A Cd-for-Sb substitution (CdSb) in orthorhombic Ni2 Sb1 Sn1 [Pmmn, orthorhombic] (sublattice concentration 1/8) was studied in DFT (PBEsol), where its substitution energy E_sub equals 0.86 eV.
Al substituting for Ga (4-fold site) in YRh2Ga2 [Cmme] (1 in 12) was studied in r2SCAN meta-GGA, where its substitution energy E_sub equals -0.28 eV.
Within PET-MAD-S 1.6 (machine-learned potential), an In-for-Sn substitution (InSn) in tetragonal Ag1 Cu1 Hg1 S4 Sn1 [I-4, tetragonal] (sublattice concentration 1/4) is found to have a substitution energy E_sub of -0.46 eV.
Sc substituting for Cd in zinc-blende CdS [F-43m] (1 in 16) was studied in DFT (PBEsol) (remark: doubtful), where its substitution energy E_sub equals -1.68 eV.
Within HSE06 hybrid DFT, Sn substituting for Nb in BiNbO4 [C2/c] (1 in 4) (remark: doubtful: it includes the strain energy of another functional's geometry) is found to have a substitution energy E_sub of 6.48 eV.
A Hf-for-Zr substitution (HfZr) (next to 3 C) in trigonal Al1 C1 N1 Zr3 [P-3m1, trigonal] (sublattice concentration 1/18) was studied in HSE06 hybrid DFT, where its substitution energy E_sub equals -0.02 eV.
Within SevenNet-l3i5 (machine-learned potential), an Ir-for-Co substitution (IrCo) (8-fold site) in tetragonal Co4 Ga3 Ge1 [P4/mmm, tetragonal] (sublattice concentration 1/16) is found to have a substitution energy E_sub of -0.01 eV.
Within vdW-DF-C09, V substituting for Hf (next to 2 S and 4 Se) in a sheet of Hf2Zr3S7Se3 (1 in 4) (remark: doubtful: it includes the strain energy of another functional's geometry) is found to have a substitution energy E_sub of 2.67 eV.